[optB88-vdW] HfSn3SSe7 (P3m1): formation energy per atom = -0.60 eV/atom
[HSE06] trigonal Pd2Ga2Ge (P-3m1): near-Fermi-level density of states (DOS, window half-width ≈ 0.2 eV) = 0.215 states/eV per atom
[M05-2X] trigonal W3Se2Te4 (P3m1): calculated band-gap energy = 2.42 eV
[MS-PBEl] orthorhombic ZnGe3O4 (Pmm2) (remark: doubtful: it includes the strain energy of another functional's geometry): formation energy per atom = -0.95 eV/atom
[LDA] cubic MgTiZn2 (Fm-3m): near-Fermi-level density of states (DOS, window half-width ≈ 0.2 eV) = 0.496 states/eV per atom, average Fermi velocity = 3.535 10⁵ m/s
[HSE06] SiGe7 (P-4m2), -2% uniaxial strain along [110] (remark: without LO-TO splitting): highest optical phonon frequency at Γ = 408 cm-1
[r2SCAN] tetragonal CeCuOSe (P4/nmm): cell volume per atom = 17.6 A^3/atom
[PET-OMat-S (machine-learned potential)] orthorhombic ordered EuRh2As0.5P1.5 (Amm2): Hill-averaged shear modulus GH = 48.74 GPa, Young's modulus (Voigt–Reuss–Hill average) = 121.7 GPa, isotropic Poisson ratio (VRH) = 0.248, polycrystalline longitudinal sound velocity = 4.106 km s⁻¹, aggregate shear-wave velocity VS = 2.376 km s⁻¹, elastic Debye temperature θD = 305.4 K